{"compound": "hydrogen-terminated silicon (110) with one Si-H bond per top-layer atom", "system": "etch step (*Si)(*SiH)2SiH + HBr(g) → (*Si)(*SiH)SiHBr + *SiH2 (HBr breaking the Si-Si chain bond), 1.25 nm² cell", "method": "r²SCAN+rVV10", "remark": "its k-points omit Γ, so the gap may be too wide", "slab HOMO energy vs. vacuum before the reaction step [eV]": -5.31, "slab conduction band minimum (CBM) including surface states, relative to vacuum, before reaction [eV]": -3.23}
{"compound": "SiO2(101) (α-cristobalite, 4.9 single silanols per nm² as prepared) after adsorption of HCl to a coverage of 0.6 per nm²", "system": "1.63 nm² cell", "method": "HSE06//r²SCAN+rVV10", "E_HOMO of the slab (vs. vacuum level) [eV]": -9.00, "LUMO level of the slab relative to vacuum [eV]": -1.35}